DFT results

DFT-HSE06 run on Al3Bi3Cd3S2Se (Cm, monoclinic) finished: computed direct band gap = 0.247 eV
PET-MAD-S 1.6 (machine-learned potential) run on CaCs2F6Mg (Fm-3m, cubic) finished: min. optical phonon freq. at Γ (imag. as negative) = 94.66 cm⁻¹
PET-OMat-S (machine-learned potential) run on Co2Pb3Sn (Fmm2, orthorhombic) finished: formation energy = 0.2 eV/atom
GW (G₀W₀@r2SCAN) run on MoRe2S3Se2Te (Cm, monoclinic) finished: computed energy band gap = 0.4 eV
DFT-r2SCAN run on AlBaGaSe4 (Ama2, orthorhombic), +3% uniaxial strain along [001], other dimensions held finished: min. optical phonon freq. at Γ (imag. as negative) = 37.66 cm⁻¹, average electronic part of the relative permittivity = 4.934, directionally averaged long-wavelength refractive index = 2.221
DFT-PBEsol run on Hf2NbC3 (P-3m1) finished: density of states within about 0.2 eV of the Fermi energy = 0.266 states/eV per atom, arithmetic mean of the Voigt and Reuss shear moduli = 205.4 GPa, Young's modulus (Voigt–Reuss–Hill average) = 492.8 GPa, elastic stiffness coefficient c11 = 539.7 GPa, elastic stiffness coefficient c12 = 130.8 GPa, elastic stiffness coefficient c13 = 150.3 GPa
DFT-r2SCAN run on CuNb2Pt (I4/mmm, tetragonal) finished: ρ(300 K) = 14 μΩ cm
DFT-HSE06 run on AgCuSSe3SiSr (P1, triclinic) finished: computed direct band gap = 1.779 eV